B2 CoGa (No. 221) was studied in PBEsol, where its N(E) within ~0.2 eV of EF equals 0.596 states/eV per atom, its avg. Fermi velocity vF equals 2.785 10⁵ m/s, its arithmetic mean of the Voigt and Reuss shear moduli equals 74.89 GPa, its Young's modulus E in the Hill approximation equals 199.9 GPa, its C11 equals 248.6 GPa and its C12 equals 177.8 GPa.

WSi (No. 221) was studied in LDA, where its N(E) within ~0.2 eV of EF equals 1.065 states/eV per atom and its avg. Fermi velocity vF equals 4.703 10⁵ m/s.

SiTi3N2 (No. 38) was studied in PBEsol, where its N(E) within ~0.2 eV of EF equals 0.642 states/eV per atom, its isotropically averaged Drude plasma energy equals 2.972 eV and its mean ρ0 × λ over crystal directions equals 14.64 10⁻¹⁶ Ω m².

Within LDA, TaRu2Ga (No. 225) (lattice parameters set to TaNi2Ga values) is found to have a N(E) within ~0.2 eV of EF of 0.055 states/eV per atom.

Within LDA, In (I4/mmm) (at 1 GPa) is found to have a N(E) within ~0.2 eV of EF of 0.412 states/eV per atom and an avg. Fermi velocity vF of 15.84 10⁵ m/s.

TiHfCN (No. 123) was studied in PBEsol, where its N(E) within ~0.2 eV of EF equals 0.283 states/eV per atom, its avg. Fermi velocity vF equals 6.892 10⁵ m/s, its arithmetic mean of the Voigt and Reuss shear moduli equals 199.7 GPa, its Young's modulus E in the Hill approximation equals 481.3 GPa, its C11 equals 549.2 GPa and its C12 equals 186.9 GPa.

Within PBEsol, CaGe2 (I4/mmm) is found to have a N(E) within ~0.2 eV of EF of 0.489 states/eV per atom and an avg. Fermi velocity vF of 5.914 10⁵ m/s.

delafossite PtCoO2 (biaxial ε∥ = +1.5%, (0001) plane) was studied in r2SCAN, where its N(E) within ~0.2 eV of EF equals 0.102 states/eV per atom, its isotropically averaged Drude plasma energy equals 4.769 eV, its free-carrier plasma energy in the ab plane equals 5.840 eV, its Drude ħω_p (c-axis component) equals 0.127 eV, its mean ρ0 × λ over crystal directions equals 22.68 10⁻¹⁶ Ω m² and its ρλ perpendicular to the c-axis equals 15.12 10⁻¹⁶ Ω m².